Simulation summary

Ba3Sn4Bi in Cmcm, no. 63 / r2SCAN+rVV10 / atomic volume: 35.1 Å^3/atom
Cu2GeTe2S in Imm2, no. 44 / r2SCAN+rVV10 / atomic volume: 23.4 Å^3/atom
Mg8Sn in I4/mmm / r2SCAN / atomic volume: 22.6 Å^3/atom
Cu16Zn8Sn7NbS32 in Cm, no. 8 / r2SCANh / atomic volume: 19.8 Å^3/atom